DFT results

Compound	Space group	Method	Result
Ti₂Al₃	P4/m, No. 83	DFT-r2SCAN	colour CIELAB (L*) 77; colour CIELAB (a*) 0.00; colour CIELAB (b*) 1; colour CIELAB (C*) 1
NaLiMgF₄	Imma, No. 74	DFT-r2SCAN	volume 11.7 Å³/atom
La5Ga2	Ibam	DFT-r2SCAN	interband ε2 (3 eV) 11; interband ε2 (5 eV) 5.2
Ag₃Hf₂F₁₄	P-1, No. 2	DFT-HSE06	sizes of the largest moments within atomic spheres (Ag) 0.67 μB
Pd₅Cu₂Bi	I4/mmm, No. 139	DFT-r2SCAN	mean interband ε2 from 800 to 2500 nm 45
CeCm(PO₄)₂	I-4m2, No. 119	r2SCAN+U	site moments (Ce) -0.95 μB; site moments (Cm) 6.50 μB
CsPdP₂O₇	C2, No. 5	DFT-r2SCAN	formation energy -1.94 eV/atom
MgIn₁₄Sn	Amm2, No. 38	DFT-r2SCAN	electrons per atom (filled shells, In 5s) 1.3; band centre from the Fermi level (filled shells, In 5s) -4.51 eV; electrons per atom (filled shells, In 5p) 1.8; band centre from the Fermi level (filled shells, In 5p) -3.62 eV; electrons per atom (filled shells, Sn 5s) 1.6; band centre from the Fermi level (filled shells, Sn 5s) -6.54 eV